Computed values

r2SCAN molecular dynamics run on pristine Si(100) in the p(2×2) asymmetric-dimer structure, one impact of a neutral 35 eV Ar atom, incident along the normal, aimed at a point 0.1 Å from the middle of the widest gap between the top atoms, on a line that passes 2.00 Å from Si 1.4 Å below the top and 0.10 Å from Si 2.7 Å below the top, slab at 0 K, depths below the host's highest atom, negative above it (remark: one trajectory, not a mean) finished: ΔPE at 693.2 fs = 10.21 eV
r2SCAN molecular dynamics run on AlN(0001) with 0.75 ML F (three per four top-layer Al atoms), recoil ejection of AlF2 from the surface, kick along the outward normal to the group AlF2 as a whole with ligands that it shared with its neighbours, which has 3 Al-N and 2 F-Al bonds to the surface and whose Al lies 1.69 Å below the highest atom, 1.00 nm² cell at 0 K, one trajectory after a recoil of 18.94 eV finished: ΔPE at 7.31 fs = 2.56 eV, ΔPE at 15.2 fs = 6.00 eV, ΔPE at 23.63 fs = 7.76 eV, ΔPE at 35.3 fs = 9.89 eV, ΔPE at 47.17 fs = 9.71 eV, ΔPE at 60.28 fs = 12.59 eV
r2SCAN molecular dynamics run on CH3-functionalized amorphous SiO2 (4.1 Si-CH3 per nm²), recoil ejection of Si from the surface, kick along the outward normal to the Si atom, which has 4 Si-O bonds to the surface and lies 5.60 Å below the highest atom, 1.45 nm² cell at 0 K, one trajectory after a recoil of 28.22 eV (remark: a learned potential made the glass) finished: ΔPE at 3.97 fs = 3.98 eV, ΔPE at 8.38 fs = 7.22 eV, ΔPE at 12.32 fs = 8.87 eV, ΔPE at 17.44 fs = 12.36 eV, ΔPE at 23.29 fs = 15.45 eV, ΔPE at 30.13 fs = 18.45 eV
r2SCAN molecular dynamics run on clean Cu(111) + 4.6 Br/nm², recoil ejection of CuBr from the surface, kick along the outward normal to the group CuBr as a whole with ligands that it shared with its neighbours, which has 9 Cu-Cu and 2 Br-Cu bonds to the surface and whose Cu lies 2.02 Å below the highest atom, 0.66 nm² cell at 0 K, one trajectory after a recoil of 5.127 eV finished: ΔPE at 234.66 fs = 4.14 eV, ΔPE at 342.28 fs = 4.34 eV
r2SCAN molecular dynamics run on amorphous HfO2 with 6.7 OH per nm², then modified (added HCl: 3.3 per nm²), recoil ejection of HfCl(OH2) from the surface, kick along the outward normal to the group fragment of 1 Hf, 1 Cl, 1 O and 2 H as a whole, which has 5 Hf-O bonds to the surface and whose Hf lies 2.37 Å below the highest atom, 1.19 nm² cell at 0 K, one trajectory after a recoil of 11.6 eV (remark: may be off, as the trajectory didn't conserve energy well; a learned potential made the glass) finished: ΔPE at 17.8 fs = 1.73 eV, ΔPE at 37.3 fs = 3.82 eV, ΔPE at 61.3 fs = 5.74 eV, ΔPE at 94.3 fs = 7.04 eV, ΔPE at 140.8 fs = 7.72 eV, ΔPE at 206.8 fs = 8.35 eV
r2SCAN molecular dynamics run on (100) face of TiN with no adsorbed species, one impact of a neutral 25 eV Kr atom, incident along the normal, aimed at a point 0.1 Å from the highest Ti atom, on a line that passes 0.10 Å from Ti 0.2 Å below the top and 0.10 Å from N 2.2 Å below the top, slab at 0 K, depths below the host's highest atom, negative above it (remark: one trajectory, not a mean) finished: ΔPE at 77.2 fs = 17.48 eV, ΔPE at 110.7 fs = 10.40 eV, ΔPE at 131.1 fs = 9.53 eV, ΔPE at 148 fs = 6.88 eV, ΔPE at 185.3 fs = 8.30 eV, ΔPE at 202.2 fs = 7.88 eV
r2SCAN molecular dynamics run on rearranged amorphous Si3N4 with F and NH, one impact of a neutral 50 eV Ar atom, incident at 55° from the normal, on a line that passes 0.90 Å from H 0.7 Å above the top and 0.89 Å from N at the top, slab at 0 K, depths below the host's highest atom, negative above it (remark: one trajectory, not a mean; a learned potential made the glass) finished: ΔPE at 0.8 fs = -0.04 eV, ΔPE at 5 fs = -0.03 eV, ΔPE at 9.2 fs = 0.14 eV, ΔPE at 13.4 fs = 1.33 eV, ΔPE at 17.7 fs = 6.66 eV, ΔPE at 21.9 fs = 14.06 eV
r2SCAN molecular dynamics run on fluorinated Al2O3(0001) (α phase) with 5.1 terminal and 5.1 bridging F atoms/nm², recoil ejection of AlF from the surface, kick along the outward normal to the group AlF as a whole with ligands that it shared with its neighbours, which has 5 Al-O and 2 F-Al bonds to the surface and whose Al lies 3.24 Å below the highest atom, 1.37 nm² cell at 0 K, one trajectory after a recoil of 33.07 eV finished: ΔPE at 37.67 fs = 12.45 eV, ΔPE at 44.59 fs = 15.11 eV, ΔPE at 53.11 fs = 16.62 eV, ΔPE at 64.49 fs = 16.52 eV, ΔPE at 78.71 fs = 15.84 eV, ΔPE at 97.52 fs = 20.40 eV
r2SCAN molecular dynamics run on clean Mo(100) + 2.5 F/nm², recoil ejection of Mo from the surface, kick along the outward normal to the Mo atom, which has 9 Mo-Mo and 1 Mo-F bonds to the surface and lies 1.70 Å below the highest atom, 0.79 nm² cell at 0 K, one trajectory after a recoil of 7.291 eV finished: ΔPE at 15.09 fs = 1.51 eV, ΔPE at 32.52 fs = 2.47 eV, ΔPE at 51.47 fs = 3.71 eV, ΔPE at 71.09 fs = 4.36 eV, ΔPE at 100.51 fs = 5.18 eV, ΔPE at 133.2 fs = 5.80 eV
r2SCAN molecular dynamics run on clean monoclinic ZrO2(-111) surface, recoil ejection of Zr from the surface, kick along the outward normal to the Zr atom, which has 6 Zr-O bonds to the surface and lies 0.90 Å below the highest atom, 1.33 nm² cell at 0 K, one trajectory after a recoil of 18.23 eV finished: ΔPE at 8.68 fs = 1.75 eV, ΔPE at 18.25 fs = 4.18 eV, ΔPE at 27.19 fs = 6.12 eV, ΔPE at 39.89 fs = 8.40 eV, ΔPE at 55.11 fs = 10.83 eV, ΔPE at 77.9 fs = 11.82 eV
r2SCAN molecular dynamics run on bare amorphous InGaZnO4, one impact of a neutral 15 eV Ar atom, incident along the normal, aimed at a point 0.1 Å from the highest In atom, on a line that passes 1.69 Å from O at the top and 0.10 Å from In 1.2 Å below the top, slab at 0 K, depths below the host's highest atom, negative above it (remark: one trajectory, not a mean; a learned potential made the glass) finished: ΔPE at 1.3 fs = -0.03 eV, ΔPE at 8.9 fs = 0.03 eV, ΔPE at 16.6 fs = 0.58 eV, ΔPE at 24.6 fs = 3.11 eV, ΔPE at 34.4 fs = 10.71 eV, ΔPE at 38.1 fs = 8.41 eV
r2SCAN molecular dynamics run on 1L-MoS2, one impact of a neutral 25 eV Xe atom, incident along the normal, aimed at a point 0.1 Å from the highest Mo atom, on a line that passes 1.77 Å from S at the top and 1.80 Å from S at the top, slab at 0 K, depths below the host's highest atom, negative above it (remark: one trajectory, not a mean) finished: ΔPE at 1.3 fs = -0.03 eV, ΔPE at 11.6 fs = 0.08 eV, ΔPE at 22.4 fs = 0.90 eV, ΔPE at 33.5 fs = 4.16 eV, ΔPE at 46.4 fs = 10.92 eV, ΔPE at 69.2 fs = 17.16 eV
r2SCAN molecular dynamics run on bare MgO(100), one impact of a neutral 15 eV Ar atom, incident along the normal, on a line that passes 1.09 Å from O at the top and 1.11 Å from Mg at the top, slab at 0 K, depths below the host's highest atom, negative above it (remark: the total energy wasn't well conserved; one trajectory, not a mean) finished: ΔPE at 74.7 fs = 11.40 eV, ΔPE at 104.7 fs = 7.20 eV, ΔPE at 122.7 fs = 4.21 eV, ΔPE at 136.8 fs = 5.38 eV, ΔPE at 151.4 fs = 6.08 eV, ΔPE at 166 fs = 5.09 eV
r2SCAN molecular dynamics run on bare Ge(100), with buckled dimers (p(2×2)), one impact of a neutral 25 eV Ar atom, incident along the normal, aimed at a point 0.1 Å from the highest Ge atom, on a line that passes 0.10 Å from Ge at the top and 1.87 Å from Ge 1.6 Å below the top, slab at 0 K, depths below the host's highest atom, negative above it (remark: one trajectory, not a mean) finished: ΔPE at 54.9 fs = 2.32 eV, ΔPE at 74.8 fs = 10.32 eV, ΔPE at 116.4 fs = 10.24 eV, ΔPE at 494.4 fs = 10.36 eV
r2SCAN molecular dynamics run on clean Al(110) + 13.3 F/nm², recoil ejection of AlF from the surface, kick along the outward normal to the group AlF as a whole with ligands that it shared with its neighbours, which has 1 Al-Al, 5 Al-F and 1 F-Al bonds to the surface and whose Al lies 2.37 Å below the highest atom, 0.90 nm² cell at 0 K, one trajectory after a recoil of 12.36 eV finished: ΔPE at 103 fs = 7.63 eV, ΔPE at 129.15 fs = 8.21 eV
r2SCAN molecular dynamics run on free-standing single-layer hexagonal BN, one impact of a neutral 25 eV Cl atom, incident along the normal, on a line that passes 0.71 Å from B at the top and 0.73 Å from N at the top, slab at 0 K, depths below the host's highest atom, negative above it (remark: one trajectory, not a mean) finished: ΔPE at 52.8 fs = 16.05 eV, ΔPE at 93.8 fs = 13.36 eV, ΔPE at 129.8 fs = 13.64 eV, ΔPE at 161 fs = 11.15 eV, ΔPE at 241.3 fs = 10.43 eV, ΔPE at 283.2 fs = 9.43 eV
r2SCAN molecular dynamics run on GaN(0001) with 0.75 ML Cl (three per four top-layer Ga atoms), one impact of a neutral 35 eV Ar atom, incident along the normal, aimed at a point 0.1 Å from the middle of the widest gap between the top atoms, on a line that passes 0.89 Å from Ga 0.1 Å below the top and 0.96 Å from N 0.7 Å below the top, slab at 0 K, depths below the host's highest atom, negative above it (remark: one trajectory, not a mean) finished: ΔPE at 1 fs = -0.03 eV, ΔPE at 6 fs = 0.10 eV, ΔPE at 11 fs = 0.83 eV, ΔPE at 16.1 fs = 2.89 eV, ΔPE at 21.5 fs = 5.47 eV, ΔPE at 27 fs = 7.17 eV